First-principles data

Nb1 Si1 (Cmcm) by r²SCAN, from the Fermi surface => mean plasma frequency 5.49 eV
6R-CaSi2 (R-3m) by r²SCAN+rVV10 => shear modulus 44 GPa, Young's modulus 109 GPa
Pd6 Tl1 Zr1 (P4/mmm) by DFT-r2SCAN => shear modulus 65 GPa, Young's modulus 171 GPa
Lu1 Te2 Tl1 (R-3m), start: r²SCAN by G₀W₀@r²SCAN => least direct gap by G0W0 from r2SCAN 2.52 eV, excess of the least direct gap over the band gap by G0W0 from r2SCAN 1.12 eV
F1 La1 Se1 (P63/mmc), neutral V_La by DFT-r2SCAN => change of the net moment by a vacancy 2.44 μB
Hf3 Mg1 N1 (Cmcm) by r²SCAN, at 300 K with vibrations => volume at 300 K with vibrations by r2SCAN 17.92 Å³ per atom
B1 K1 Li2 N2 (I4/mmm), (101) surface by DFT-r2SCAN (remark: may be polar) => surface energy 0.90 J/m²
Ge1 In1 Pd5 (P4/mmm), (112) surface by DFT-r2SCAN => adsorption energy of H by r2SCAN -0.58 eV, adsorption energy of CO by r2SCAN -1.964 eV, adsorption energy of H less that of CO by r2SCAN 1.39 eV
LaLuO3 (Pnma) by r²SCAN+rVV10 => bulk modulus 159 GPa
As2 Ni2 Sr1 (I4/mmm), (103) surface by the study of adsorption in BEEF-vdW (on RPBE's structures) => spread of the adsorption energy of H over BEEF-vdW's ensemble 0.09 eV, spread of the adsorption energy of S over BEEF-vdW's ensemble 0.13 eV, spread of the adsorption energy of H less that of S over BEEF-vdW's ensemble 0.16 eV
Ge1 N2 Sc3 (P63/mmc), neutral V_N by DFT-r2SCAN => change of the net moment by a vacancy 0.00 μB
SnSi2O6 (C2/c), (110) surface by DFT-r2SCAN => ionization potential 7.58 eV
LiGa(BO3)(OH)·H2O (Cc) by DFT-HSE06 => computed least direct gap 6.68 eV, computed band gap with spin-orbit coupling 6.44 eV
Ca2 Ga2 O5 (Ima2), (100) surface by DFT-r2SCAN => adsorption energy of whole H2 in r2SCAN -0.11 eV
Ca2 Cu6 Ge6 Tm1 (Fmmm), (113) surface by DFT-r2SCAN => surface energy 1.12 J/m²
β-GeSe2 (P21/c) by r²SCAN+rVV10 => shear modulus 10 GPa, Young's modulus 24 GPa [experimental value: GeSe2 (amorphous): shear modulus = 11 GPa, Young's modulus = 27.5 GPa]
Mg16 Mn1 P16 Sr7 (Cm) by r²SCANh => computed band gap 2.20 eV
YbNiAl2 (Cmcm) by DFT-r2SCAN => density 6.75 g/cm³, energy above competing phases -29 meV/atom, cohesive energy 4.05 eV/atom, states at Fermi level 1.26 per eV per atom
Hf1 Sn1 Y1 (I4/mmm) by DFT-r2SCAN => net moment 0.49 μB per atom
Al2 Y1 (I41/amd) by DFT-r2SCAN => volume 22.6 Å³ per atom
Ge1 O8 Ti3 (Cmmm) by DFT-r2SCAN => volume 10.1 Å³ per atom
Ca2 O8 Zr3 (C2/m) by DFT-HSE06 => computed least direct gap 5.50 eV
Ag3InI6 (C2), (001) surface by r²SCAN+rVV10 => surface energy 0.23 J/m²
Sc4NiIr3 (I4/mmm), (114) surface by DFT-r2SCAN (remark: on (114), with the saddle 0.88 eV below the gas) => barrier to splitting gaseous H2O in r2SCAN 0.00 eV
Pd2 Se3 (Pmmn), (001) surface by r²SCAN+rVV10 => surface energy 0.15 J/m²
B4 Os4 Th1 (P42/n) by r²SCAN+rVV10 => energy of formation -0.47 eV per atom
Ge1 Nb1 Se6 (P-1) by r²SCAN+rVV10 => computed least direct gap 0.38 eV
AuCu3-type NdPt3 by DFT (LDA) => density 17.49 g/cm³, energy above competing phases 63 meV/atom, states at Fermi level 0.70 per eV per atom
LiSi3P3 (Pmc21) by DFT-r2SCAN => computed band gap 1.21 eV
RbYO2 (R-3m) by DFT-r2SCAN => static permittivity 14.1
As1 S5 Se1 (P1) by r²SCAN+rVV10 => net moment 0.00 μB per atom
CsInI2 (P21/c) by DFT-HSE06 => computed least direct gap 2.52 eV, computed band gap with spin-orbit coupling 2.34 eV